DFT results

RPBE//rev-vdW-DF2 predicts that Al(CH3)3* → Al(CH3)2* + CH3* on N(CH3)2-precovered (4.3 nm⁻²) Al/Sc-terminated Al3Sc(111) (1.16 nm² cell) (remark: the surface itself rearranges; the saddle has no imaginary mode on a rigid slab; the layer rearranges into a higher form than its reference, and a lower one may exist; the barrier may be too low, as DFT didn't follow the whole path; the reactant is unbound in this method, so this means little) has an activation barrier relative to the adsorbed reactant of 1.67 eV.